Simulation summary

[rVV10] VPtS4 (vanadium platinum sulfide) in C2/m, #12, 2D slab, thickness 1 layer: vacuum work function = 6.03 eV
[HISS] orthorhombic Mo2C(1 1 0) surface, t_film = 11.1 Å: vacuum work function = 3.84 eV [measured: Mo2C (phase not stated): work function 4.74 eV]
[hybrid DFT (HSE06)] Ti6CuTe2 (titanium copper telluride), (10-10)-oriented slab, film thickness ~12 Å, plane indexed on the ordered lattice (remark: doubtful: the cells may be in different spin or electronic states, so their differences needn't come from the stated change): vacuum work function = 3.73 eV
[HSEsol] La6NO5(0 1 0) surface in C2/m, #12, t_film = 16.3 Å: vacuum work function = 2.85 eV
[MGGAC] SrRhGe3 (strontium rhodium germanide) in I4mm, #107, (1 0 0) facet, t_film = 4.4 Å: vacuum work function = 3.98 eV
[SCAN+rVV10] PtAu3 in P-6m2, (11-20) surface, 8.4 Å film: vacuum work function = 5.23 eV
[DFT-PBEsol] Cr2HfVN4 (chromium hafnium vanadium nitride) in R3m, #160, (11-20) facet, t_film = 6.0 Å: vacuum work function = 3.88 eV
[vdW-DF-C09] HfZr2Zn3 intermetallic in P4/mmm, #123, (1 0 1) facet, t_film = 12.4 Å: vacuum work function = 3.40 eV